Cd4TeS3 [R3m] / r²SCAN / crystallographic density Dx: 5.06 g cm⁻³ / energy above the convex hull of competing phases: 40 meV atom⁻¹ / E_coh: 2.64 eV atom⁻¹
CoBe3 [Fm-3m] / r²SCAN+rVV10 / crystallographic density Dx: 4.37 g cm⁻³ / energy above the convex hull of competing phases: 87 meV atom⁻¹ / E_coh: 4.29 eV atom⁻¹ / total density of states (TDOS) at EF: 0.41 per eV per atom